Ca2SiF8 (space group C2/m) by DD-PBE0 → calculated band gap 13.15 eV
Ni2AuCu (space group C2/m) by rev-vdW-DF2 (remark: doubtful) → density of states within about 0.4 eV of the Fermi level 1.201 states/eV per atom